{"formula": "bare Cu(111) slab", "case": "reaction Hf(MeCp)2Me2 → Hf(MeCp)2Me* + Me* (Hf(MeCp)2Me2 = dimethylbis(methylcyclopentadienyl)hafnium), supercell area of 1.48 nm²", "xc": "optB88-vdW//r2SCAN+rVV10", "remark": "not checked against measurements", "reaction energy before product desorption, relative to the separated reactants [eV]": -0.72}
{"formula": "amorphous HfO₂ surface with an OH density of 6.7 nm⁻²", "case": "reaction HfCl4 → HfCl3* + Cl* at a full inhibitor layer of 1-hexyne (bound by BuCCH + OH* → C6H9* + H2O; 5.0 per nm²), less one molecule per cell,, supercell area of 1.19 nm²", "xc": "r2SCAN+rVV10", "remark": "not checked against measurements; one patch of a glass that a learned potential made", "reaction energy before product desorption, relative to the separated reactants [eV]": -1.53}